Simulation summary

NiGa (Pm3̄m), cleavage along the (110) plane, cleaved between atomic layers 2.03 Å apart, each surface terminated by both Ni and Ga by r²SCAN -> decohesion energy without relaxation at a separation of 0.15 Å beyond the equilibrium interplanar spacing 0.105 J m-2, decohesion energy without relaxation at a separation of 0.3 Å beyond the equilibrium interplanar spacing 0.351 J m-2, decohesion energy without relaxation at a separation of 0.45 Å beyond the equilibrium interplanar spacing 0.650 J m-2, decohesion energy without relaxation at a separation of 0.6 Å beyond the equilibrium interplanar spacing 0.956 J m-2, decohesion energy without relaxation at a separation of 0.8 Å beyond the equilibrium interplanar spacing 1.332 J m-2, decohesion energy without relaxation at a separation of 1.05 Å beyond the equilibrium interplanar spacing 1.719 J m-2
copper (Fm3̄m), cleavage along a (111) plane doped with Ag at Cu sites, 6.03 Ag atoms/nm² (1 per 3 primitive surface cells), charge-neutral supercell, cleaved between atomic layers 2.06 Å apart by r²SCAN -> unrelaxed W_sep at large separation 2.736 J m-2